Computed values

At the r2SCAN on r2SCAN+rVV10 geometries level, an O atom (bonded to C; one of 3 alike) of intact adsorbed dicobalt hexacarbonyl tert-butylacetylene on pristine monoclinic ZrO₂(1̄11) (coverage 0.75 × 10¹⁴ cm⁻²) (remark: at best metastable, as a reacted form is lower; less sure, as electrons probably drifted into a level that the hole pulls down) shows a Bader charge of O (with the core hole, counting its charge) of -0.73 e and an adsorbate's gain of Bader electrons with the core hole (which overstates the charge transfer) of 0.14. According to r2SCAN on r2SCAN+rVV10 geometries, a surface O atom (bonded to Si, and to Si of the adsorbate; 0.4 Å below the adsorbate-free surface's top heavy atom) beside the adsorbed product of the step O-SiH2(NEt2)* → O-SiH2(NHEt)* + CH2=CH2 (earlier: SiH2(NEt2)2 binds at O-H and loses NEt2 as HNEt2) on a-SiO₂ with OH coverage of 4.1 nm⁻² (coverage 0.69 × 10¹⁴ cm⁻²) (remark: one small patch, and a learned potential made the glass; the surface is metastable, as it has a lower form; the product may have lower forms) has a Bader charge of O (ground state) of -1.63 e and a Bader charge of O (with the core hole, counting its charge) of -0.90 e. According to r2SCAN on r2SCAN+rVV10 geometries, a surface O atom (bonded to H and Hf, and to S of the adsorbate; accepting an H bond from O; 0.1 Å above the adsorbate-free surface's top heavy atom) beside intact adsorbed SF4 on hydroxylated m-HfO₂(1̄11) with terminal and bridging OH coverages of 2.3 and 2.3 nm⁻² (coverage 0.76 × 10¹⁴ cm⁻²) (remark: partly dissociated, with a bond stretched by over 18%; at best metastable, as a reacted form is lower) has a Bader charge of O (ground state) of -1.20 e and a Bader charge of O (with the core hole, counting its charge) of -0.78 e. According to r2SCAN on r2SCAN+rVV10 geometries, a surface O atom (bonded to 3 Al, and to Si of the adsorbate; 2.8 Å below the adsorbate-free surface's top heavy atom; one of 2 alike) beside the adsorbed product of the step O-H* + SiH2(NEt2)2 → O-SiH2(NEt2)* + HNEt2 on α-Al₂O₃(0001) chlorinated to 5.1 terminal Cl and 5.1 bridging OH per nm² (coverage 0.73 × 10¹⁴ cm⁻²) (remark: the product may have lower forms) has a Bader charge of O (ground state) of -1.68 e, a Bader charge of O (with the core hole, counting its charge) of -0.98 e and a range of the initial-state O 1s shifts over the like atoms (highest less lowest) of 0.09 eV. At the r2SCAN on r2SCAN+rVV10 geometries level, an O atom (in HO2; bonded to O, and to 3 La of the surface) of the adsorbed product of the step OH* + H2O2 → OOH* + H2O on (0001)-oriented hexagonal La₂O₃ with a hydroxylated surface carrying 10.0 OH sites per nm² (coverage 0.83 × 10¹⁴ cm⁻²) (remark: one of several forms of this termination; the surface is metastable, as it has a lower form; the product may have lower forms; a little less sure, as it converged slowly) shows a Bader charge of O (with the core hole, counting its charge) of -0.36 e and an adsorbate's gain of Bader electrons with the core hole (which overstates the charge transfer) of 0.32.